{"compound": "4H-silicon carbide", "system": "complex formed by a boron atom occupying a silicon lattice site and a vacancy on the carbon sublattice, 4H polytype, charge 0, spin 1/2, on the hexagonal site of C and the quasi-cubic site of Si, about Cs symmetry, nucleus: C with 4 Si at 1.88 to 1.89 Å, 4.83 Å from the atom with the most spin, mean of 2 alike", "method": "HSE06 hybrid DFT", "smallest-magnitude principal component of the carbon-13 HFC tensor [MHz]": 23.2, "A(¹³C) principal value (second largest in magnitude) [MHz]": 23.5, "¹³C hyperfine tensor eigenvalue with the largest absolute value [MHz]": 31.7, "core contribution to A_iso(¹³C) [MHz]": -2.29}